Relaxed structures from a DFT study of interstitial Zn at the As core of the Frank partial of vacancy type in GaAs (F-43m)

They can include metastable forms and reference structures, such as a clean host or a free molecule. Learned potentials proposed many of the starting structures, and made any amorphous part.

The defect in the dipole's cell (As308Ga308Zn, charge -2), relaxed in r2SCAN:
617
Lattice="21.3215 -21.2769 -1.8854 20.0624 21.2769 1.9412 0 0 16.0337" pbc="T T T"
As 23.972 -11.879 0.048
Ga 26.291 -11.045 0.027
As 26.293 -8.585 0.032
Ga 28.54 -7.616 0.007
As 33.068 -7.459 0.031
Ga 7.869 -6.63 0.036
As 28.514 -5.206 0.022
As 14.843 -4.948 0.047
Ga 24.01 -4.544 0.043
As 7.913 -4.166 0.025
Ga 30.557 -3.881 0.034
As 35.277 -3.737 0.049
Ga 10.286 -3.637 -0.017
Ga 3.357 -2.957 0.017
As 24.109 -2.109 0.045
Ga 29.544 -1.698 0.033
Ga 26.368 -1.223 0.025
As 3.481 -0.472 0.013
As 19.105 -18.344 0.088
Ga 21.496 -17.585 0.091
As 21.585 -15.12 0.07
Ga 23.946 -14.345 0.058
Ga 16.947 -14.098 0.075
As 17.002 -11.634 0.07
Ga 19.348 -10.947 0.065
Ga 12.435 -10.399 0.062
As 19.381 -8.498 0.064
As 12.451 -7.953 0.059
Ga 21.702 -7.754 0.054
Ga 14.815 -7.377 0.053
Ga 35.271 -6.265 0.05
As 21.711 -5.308 0.056
Ga 17.187 -4.326 0.062
Ga 37.635 -2.853 0.055
As 17.252 -1.907 0.069
Ga 19.561 -1.174 0.06
Ga 12.753 -0.588 0.14
As 37.7 -0.356 0.051
Ga 14.985 2.128 0.225
As 12.642 1.758 0.881
Ga 9.474 7.56 1.787
As 7.357 6.181 1.937
As 14.093 7.653 1.923
As 9.533 10.023 1.876
As 16.306 11.025 1.948
Ga 11.683 11.328 1.911
Ga 27.464 -14.296 2.038
As 27.475 -11.79 2.04
Ga 29.688 -10.628 2.016
As 29.761 -8.162 2.031
Ga 25.153 -7.768 2.039
As 8.966 -7.564 2.049
Ga 31.892 -6.788 2.04
As 25.155 -5.316 2.042
As 11.351 -4.564 2.05
Ga 27.413 -4.386 2.027
As 31.888 -4.277 2.04
As 4.492 -3.838 2.027
Ga 6.879 -3.163 2.027
Ga 34.051 -2.937 2.046
As 27.735 -1.955 2.03
Ga 22.989 -1.249 2.05
As 7.049 -0.635 2.011
As 34.058 -0.307 2.038
Ga 4.739 0.314 2.016
Ga 38.953 0.452 2.048
Ga 31.871 0.996 2.028
As 22.993 1.179 2.047
Ga 25.298 1.955 2.033
As 4.957 2.815 2.007
As 32.155 3.478 2.019
Ga 7.377 3.599 2.014
Ga 34.54 4.033 2.022
As 25.303 4.362 2.022
As 18.546 4.527 2.044
Ga 27.647 4.933 2.018
Ga 20.83 5.306 2.026
As 34.652 6.518 2.012
As 27.726 7.365 2.002
As 20.849 7.746 1.991
Ga 30.105 7.873 2.004
Ga 23.162 8.485 1.995
Ga 16.336 8.582 1.961
As 30.127 10.327 1.994
As 23.189 10.927 1.979
Ga 25.529 11.612 1.984
Ga 18.611 11.866 1.962
As 25.565 14.056 1.973
As 18.635 14.322 1.952
Ga 20.977 15.106 1.961
As 21.043 17.564 1.952
As 22.679 -18.41 2.103
Ga 17.937 -17.491 2.091
As 25.12 -15.152 2.069
As 18.064 -15.012 2.078
Ga 20.427 -14.279 2.075
As 20.482 -11.815 2.066
As 13.546 -11.327 2.067
Ga 22.818 -11.047 2.055
Ga 15.898 -10.706 2.072
As 22.845 -8.588 2.053
As 15.92 -8.257 2.073
Ga 18.267 -7.616 2.067
Ga 11.336 -7.01 2.054
As 18.29 -5.18 2.073
Ga 20.603 -4.451 2.061
Ga 13.742 -4.114 2.067
As 20.682 -2.014 2.066
As 13.795 -1.716 2.093
Zn 10.387 -1.185 2.081
Ga 16.145 -1.085 2.089
As 16.277 1.315 2.103
Ga 18.534 2.096 2.068
Ga 14 5.256 2.123
As 11.576 4.737 2.53
As 12.78 1.508 3.395
As 10.851 6.876 3.664
Ga 12.896 8.273 3.906
As 12.89 10.709 3.923
As 15.147 14.248 3.942
As 17.502 17.599 3.946
As 19.971 20.877 3.945
Ga 26.277 -11.041 4.045
As 26.284 -8.58 4.046
Ga 28.516 -7.583 4.028
As 33.074 -7.472 4.041
As 28.501 -5.184 4.038
Ga 24.014 -4.546 4.048
Ga 30.556 -3.877 4.042
As 35.276 -3.738 4.047
Ga 3.358 -2.959 4.032
Ga 29.543 -1.696 4.017
Ga 26.371 -1.228 4.043
As 3.486 -0.475 4.021
As 37.7 -0.355 4.046
Ga 1.155 0.391 4.006
As 30.533 0.501 4.037
Ga 35.354 0.514 4.031
As 26.402 1.153 4.046
Ga 15.064 2.121 4.04
As 8.555 2.608 4.037
As 35.615 3.045 4.029
Ga 3.756 3.643 4
As 28.737 4.122 4.042
As 21.919 4.453 4.038
Ga 31.124 4.486 4.036
Ga 24.223 5.195 4.042
Ga 17.438 5.35 4.046
As 31.212 6.943 4.015
Ga 33.576 7.491 4.016
As 24.274 7.625 4
As 17.442 7.784 3.986
Ga 26.612 8.282 3.985
Ga 19.737 8.589 3.997
As 26.642 10.712 3.983
As 19.749 11.037 3.974
Ga 29.016 11.26 3.996
Ga 15.129 11.769 3.951
Ga 22.076 11.8 3.981
As 22.118 14.254 3.969
Ga 24.473 14.969 3.979
Ga 17.466 15.129 3.954
Ga 19.875 18.4 3.954
As 19.102 -18.344 4.1
Ga 21.493 -17.586 4.106
As 21.581 -15.121 4.083
Ga 23.94 -14.344 4.074
Ga 16.946 -14.104 4.079
As 23.963 -11.878 4.062
As 17.003 -11.639 4.071
Ga 19.349 -10.949 4.069
Ga 12.442 -10.384 4.065
As 19.383 -8.5 4.067
As 12.453 -7.938 4.06
Ga 21.704 -7.756 4.058
Ga 14.812 -7.357 4.088
Ga 7.859 -6.631 4.055
Ga 35.272 -6.266 4.056
As 21.714 -5.311 4.06
As 14.832 -4.922 4.108
Ga 17.182 -4.322 4.083
As 7.891 -4.166 4.054
Ga 10.268 -3.668 4.113
Ga 37.634 -2.852 4.059
As 24.11 -2.112 4.051
As 17.252 -1.903 4.101
Ga 19.561 -1.168 4.073
Ga 12.741 -0.786 4.131
Ga 8.196 0.107 4.108
As 19.569 1.265 4.1
Ga 21.863 2.019 4.054
As 15.18 4.514 4.088
Ga 11.037 3.082 4.25
As 10.336 -1.233 4.401
Ga 28.614 1.832 4.799
Ga 9.563 7.316 5.794
As 9.6 9.871 5.833
As 7.353 6.138 5.901
As 13.997 7.526 5.939
Ga 11.684 11.305 5.926
Ga 27.498 -14.316 6.045
As 27.489 -11.806 6.034
Ga 29.718 -10.672 5.958
As 29.775 -8.191 6.004
Ga 31.891 -6.786 6.037
Ga 27.41 -4.378 6.046
As 31.89 -4.272 6.045
As 4.489 -3.839 6.04
As 27.748 -1.949 6.045
As 34.123 -0.336 6.046
Ga 4.72 0.309 6.037
Ga 31.933 0.875 6.037
Ga 25.226 1.916 6.04
As 4.961 2.807 6.001
As 32.153 3.415 6.028
Ga 7.392 3.578 6.031
Ga 34.526 4.023 6.03
As 25.346 4.345 6.028
Ga 27.674 5.068 6.024
Ga 20.809 5.291 6.042
As 34.651 6.509 6.02
As 27.713 7.464 6.01
As 20.859 7.735 5.998
Ga 30.109 7.894 6.013
Ga 16.249 8.516 5.98
Ga 23.169 8.484 6.002
As 30.135 10.343 6.004
As 23.188 10.924 5.988
As 16.283 10.98 5.961
Ga 25.533 11.59 5.994
Ga 18.591 11.845 5.974
As 25.561 14.038 5.986
As 18.626 14.307 5.962
Ga 20.97 15.098 5.971
As 21.041 17.559 5.962
As 22.688 -18.409 6.11
Ga 17.933 -17.489 6.1
As 25.138 -15.153 6.071
As 18.059 -15.009 6.088
Ga 20.421 -14.277 6.085
As 20.478 -11.813 6.076
As 13.544 -11.325 6.072
Ga 22.813 -11.043 6.067
Ga 15.901 -10.724 6.076
As 22.841 -8.584 6.064
As 15.929 -8.283 6.074
Ga 25.149 -7.762 6.052
As 8.979 -7.56 6.059
Ga 18.271 -7.626 6.073
Ga 11.358 -7.023 6.075
As 25.153 -5.311 6.054
As 18.296 -5.194 6.078
As 11.37 -4.595 6.11
Ga 20.606 -4.462 6.066
Ga 13.71 -3.975 6.105
Ga 6.872 -3.144 6.073
Ga 34.069 -2.952 6.053
As 20.682 -2.028 6.071
Ga 22.985 -1.259 6.056
Ga 16.134 -1.045 6.103
As 7.001 -0.625 6.133
Ga 38.942 0.451 6.054
As 22.951 1.168 6.053
As 16.055 1.365 6.15
Ga 18.384 2.103 6.088
As 18.511 4.533 6.071
Ga 13.897 5.076 6.073
As 13.773 -1.533 6.22
As 12.116 3.433 6.378
Ga 28.615 1.834 7.272
As 10.381 -1.166 7.581
As 10.712 6.84 7.846
Ga 12.824 8.191 7.936
As 12.873 10.657 7.935
As 19.963 20.877 7.949
Ga 26.291 -11.043 8.044
As 26.293 -8.583 8.049
Ga 28.54 -7.615 8.024
As 33.068 -7.459 8.048
As 28.514 -5.206 8.038
Ga 3.347 -2.956 8.038
Ga 29.544 -1.698 8.049
Ga 26.369 -1.223 8.04
As 3.461 -0.471 8.034
Ga 1.142 0.393 8.015
As 30.532 0.501 8.036
As 26.404 1.157 8.035
As 35.614 3.045 8.036
Ga 3.775 3.643 8.004
As 28.736 4.127 8.011
As 21.927 4.452 8.04
Ga 31.125 4.486 8.016
Ga 24.229 5.196 8.015
As 31.213 6.942 8.015
Ga 33.575 7.493 8.019
As 24.273 7.626 8.012
As 17.451 7.784 7.981
Ga 26.613 8.283 8.031
Ga 19.743 8.588 7.991
As 26.644 10.714 8.01
As 19.751 11.035 7.979
Ga 29.018 11.266 8.007
Ga 15.106 11.753 7.956
Ga 22.076 11.8 7.989
As 15.138 14.241 7.95
As 22.116 14.253 7.978
Ga 24.469 14.971 7.987
Ga 17.458 15.125 7.961
As 17.495 17.597 7.953
Ga 19.869 18.399 7.961
As 19.102 -18.344 8.105
Ga 21.493 -17.584 8.108
As 21.584 -15.119 8.087
Ga 23.945 -14.344 8.075
Ga 16.947 -14.098 8.092
As 23.971 -11.878 8.065
As 17.002 -11.634 8.086
Ga 19.348 -10.947 8.081
Ga 12.436 -10.398 8.079
As 19.381 -8.498 8.08
As 12.452 -7.955 8.081
Ga 21.702 -7.753 8.07
Ga 14.814 -7.377 8.07
Ga 7.874 -6.618 8.06
Ga 35.271 -6.265 8.067
As 21.711 -5.308 8.072
As 14.845 -4.95 8.067
Ga 24.01 -4.544 8.059
Ga 17.186 -4.325 8.08
As 7.927 -4.161 8.061
Ga 30.557 -3.881 8.051
As 35.276 -3.737 8.065
Ga 10.283 -3.519 8.084
Ga 37.634 -2.853 8.07
As 24.11 -2.11 8.06
As 17.26 -1.907 8.092
Ga 19.565 -1.175 8.077
As 37.701 -0.356 8.065
Ga 8.409 0.135 8.132
Ga 35.355 0.513 8.06
As 19.575 1.258 8.058
Ga 21.867 2.017 8.057
As 8.595 2.804 8.062
As 15.122 4.524 8.114
Ga 17.39 5.353 8.078
Ga 10.722 4.309 8.167
Ga 12.593 -0.609 8.29
Ga 14.955 2.119 8.253
As 12.623 1.767 8.946
Ga 9.476 7.558 9.8
As 14.093 7.652 9.94
As 9.534 10.021 9.892
Ga 11.683 11.327 9.928
Ga 29.688 -10.627 10.031
As 29.761 -8.162 10.047
Ga 27.413 -4.387 10.043
As 4.478 -3.842 10.043
Ga 6.861 -3.164 10.044
As 27.734 -1.955 10.047
As 6.995 -0.657 10.03
Ga 4.726 0.313 10.034
Ga 31.872 0.996 10.045
Ga 25.298 1.956 10.049
As 4.963 2.815 10.024
As 32.155 3.478 10.036
Ga 7.389 3.606 10.035
Ga 34.54 4.033 10.039
As 25.304 4.363 10.039
Ga 27.647 4.933 10.035
Ga 20.828 5.306 10.042
As 7.357 6.187 9.955
As 34.652 6.518 10.028
As 27.727 7.364 10.019
As 20.848 7.746 10.008
Ga 30.105 7.873 10.021
Ga 23.161 8.486 10.012
Ga 16.335 8.581 9.978
As 30.127 10.326 10.011
As 23.19 10.927 9.997
As 16.306 11.025 9.965
Ga 25.53 11.615 10.003
Ga 18.61 11.865 9.979
As 25.568 14.058 9.993
As 18.633 14.321 9.969
Ga 20.974 15.105 9.979
As 21.036 17.563 9.969
As 22.675 -18.41 10.118
Ga 17.936 -17.491 10.108
As 25.119 -15.151 10.085
As 18.063 -15.012 10.095
Ga 20.426 -14.278 10.092
Ga 27.463 -14.292 10.052
As 20.481 -11.815 10.083
As 27.474 -11.787 10.057
As 13.547 -11.33 10.083
Ga 22.818 -11.046 10.071
Ga 15.898 -10.707 10.088
As 22.844 -8.588 10.07
As 15.922 -8.259 10.089
Ga 25.153 -7.767 10.056
As 8.969 -7.567 10.066
Ga 18.267 -7.617 10.083
Ga 11.335 -6.996 10.07
Ga 31.892 -6.788 10.056
As 25.155 -5.316 10.059
As 18.293 -5.182 10.088
As 11.351 -4.562 10.067
Ga 20.605 -4.452 10.078
As 31.888 -4.276 10.057
Ga 13.733 -4.11 10.082
Ga 34.051 -2.936 10.062
As 20.689 -2.015 10.081
As 13.807 -1.721 10.112
Ga 22.993 -1.249 10.066
Ga 16.14 -1.084 10.106
As 34.059 -0.306 10.055
Ga 38.949 0.451 10.065
As 22.994 1.179 10.063
As 16.273 1.314 10.119
Ga 18.528 2.096 10.084
As 18.544 4.527 10.06
Ga 13.997 5.255 10.139
As 11.578 4.736 10.548
As 12.768 1.499 11.429
As 10.852 6.875 11.679
Ga 12.895 8.273 11.921
As 12.89 10.708 11.94
Ga 28.516 -7.583 12.045
Ga 3.349 -2.958 12.045
Ga 29.543 -1.696 12.035
Ga 12.6 -0.824 12.044
As 3.467 -0.475 12.036
Ga 8.331 0.047 11.986
Ga 1.146 0.392 12.026
Ga 35.355 0.514 12.05
As 8.556 2.59 12.037
As 35.615 3.046 12.046
Ga 3.753 3.643 12.008
As 31.212 6.943 12.031
Ga 33.577 7.49 12.033
As 24.273 7.625 12.016
As 17.441 7.781 12.003
Ga 26.612 8.282 12.002
Ga 19.735 8.587 12.014
As 26.642 10.712 12
As 19.747 11.034 11.99
Ga 29.017 11.261 12.012
Ga 15.128 11.769 11.968
Ga 22.073 11.798 11.998
As 15.146 14.248 11.959
As 22.113 14.251 11.986
Ga 24.467 14.969 11.996
Ga 17.464 15.129 11.971
As 17.498 17.598 11.963
Ga 19.87 18.4 11.971
As 19.964 20.877 11.962
As 19.102 -18.344 12.117
Ga 21.493 -17.585 12.12
As 21.581 -15.12 12.1
Ga 23.939 -14.344 12.089
Ga 16.946 -14.104 12.096
As 23.962 -11.877 12.079
As 17.003 -11.639 12.088
Ga 26.277 -11.04 12.062
Ga 19.349 -10.949 12.087
Ga 12.443 -10.386 12.081
As 26.284 -8.579 12.064
As 19.383 -8.5 12.084
As 12.455 -7.944 12.07
Ga 21.704 -7.756 12.076
As 33.073 -7.471 12.058
Ga 14.814 -7.357 12.103
Ga 7.862 -6.623 12.064
Ga 35.272 -6.266 12.073
As 21.715 -5.311 12.077
As 28.501 -5.184 12.056
As 14.837 -4.926 12.118
Ga 24.014 -4.546 12.066
Ga 17.184 -4.323 12.098
As 7.904 -4.167 12.051
Ga 30.555 -3.878 12.059
As 35.276 -3.738 12.064
Ga 10.266 -3.563 12.056
Ga 37.634 -2.852 12.077
As 24.111 -2.112 12.069
As 17.265 -1.905 12.108
Ga 19.568 -1.169 12.088
Ga 26.371 -1.228 12.06
As 37.7 -0.355 12.066
As 30.533 0.501 12.054
As 26.402 1.153 12.062
As 19.572 1.264 12.113
Ga 21.865 2.019 12.069
Ga 15.052 2.11 12.055
As 28.737 4.122 12.059
As 15.178 4.506 12.102
As 21.919 4.454 12.053
Ga 31.124 4.486 12.053
Ga 24.223 5.196 12.059
Ga 17.434 5.347 12.063
Ga 11.027 3.077 12.26
As 10.314 -1.236 12.609
Ga 28.614 1.832 12.816
Ga 9.561 7.318 13.8
As 9.598 9.873 13.85
As 7.352 6.136 13.913
Ga 11.683 11.306 13.941
Ga 29.717 -10.672 13.974
As 29.775 -8.191 14.021
As 11.375 -4.601 14.038
As 4.491 -3.838 14.05
As 7.007 -0.624 14.022
Ga 4.724 0.31 14.035
As 4.957 2.807 14.01
As 32.153 3.415 14.045
Ga 7.387 3.573 14.011
Ga 34.526 4.023 14.048
As 25.346 4.345 14.045
Ga 27.673 5.068 14.041
As 34.651 6.509 14.038
As 13.996 7.524 13.955
As 27.712 7.463 14.027
As 20.859 7.735 14.014
Ga 30.108 7.894 14.03
Ga 16.249 8.515 13.996
Ga 23.169 8.484 14.019
As 30.136 10.342 14.02
As 23.188 10.924 14.004
As 16.281 10.979 13.978
Ga 25.533 11.592 14.01
Ga 18.59 11.844 13.99
As 25.563 14.04 14
As 18.624 14.306 13.979
Ga 20.967 15.097 13.987
As 21.035 17.558 13.979
As 22.69 -18.409 14.126
Ga 17.934 -17.489 14.117
As 25.138 -15.153 14.087
As 18.059 -15.009 14.105
Ga 20.421 -14.277 14.102
Ga 27.499 -14.319 14.058
As 20.478 -11.813 14.093
As 27.49 -11.808 14.051
As 13.544 -11.326 14.089
Ga 22.813 -11.043 14.084
Ga 15.901 -10.725 14.094
As 22.841 -8.584 14.082
As 15.929 -8.283 14.091
Ga 25.149 -7.762 14.069
As 8.979 -7.56 14.07
Ga 18.271 -7.626 14.091
Ga 11.36 -7.027 14.079
Ga 31.891 -6.786 14.054
As 25.153 -5.311 14.072
As 18.297 -5.194 14.094
Ga 20.606 -4.462 14.084
Ga 27.41 -4.378 14.064
As 31.89 -4.271 14.063
Ga 13.714 -3.981 14.115
Ga 6.877 -3.143 14.055
Ga 34.069 -2.951 14.07
As 20.683 -2.028 14.089
As 27.748 -1.949 14.063
As 13.781 -1.537 14.115
Ga 22.986 -1.259 14.075
Ga 16.142 -1.044 14.101
As 34.123 -0.336 14.064
Ga 38.942 0.452 14.076
Ga 31.933 0.875 14.055
As 22.952 1.168 14.069
Ga 25.227 1.916 14.057
Ga 18.392 2.103 14.101
As 18.513 4.533 14.086
Ga 13.9 5.072 14.087
Ga 20.81 5.292 14.059
As 16.066 1.365 14.158
As 12.11 3.436 14.395
Ga 28.614 1.833 15.289
As 10.388 -1.179 15.792
As 10.704 6.855 15.86
Ga 8.294 0.197 16.001
Ga 1.154 0.393 16.034
Ga 3.775 3.644 16.013
As 28.736 4.127 16.028
Ga 31.124 4.486 16.033
Ga 24.229 5.196 16.031
As 31.212 6.942 16.032
Ga 33.575 7.493 16.038
As 24.273 7.625 16.028
As 17.453 7.786 15.997
Ga 12.827 8.194 15.952
Ga 26.613 8.283 16.047
Ga 19.745 8.589 16.008
As 12.873 10.659 15.951
As 26.644 10.714 16.025
As 19.752 11.036 15.996
Ga 29.018 11.265 16.022
Ga 15.107 11.753 15.973
Ga 22.077 11.8 16.004
As 15.138 14.241 15.967
As 22.117 14.254 15.993
Ga 24.47 14.972 15.997
Ga 17.458 15.125 15.979
As 17.495 17.597 15.971
Ga 19.869 18.399 15.979
As 19.963 20.878 15.973
As 30.532 0.501 16.053
Ga 35.355 0.514 16.079
As 26.403 1.157 16.052
As 19.577 1.258 16.074
Ga 21.869 2.017 16.074
As 8.583 2.817 16.059
As 35.614 3.045 16.054
As 15.127 4.531 16.13
As 21.928 4.452 16.057
Ga 17.397 5.356 16.095
Ga 10.733 4.339 16.176
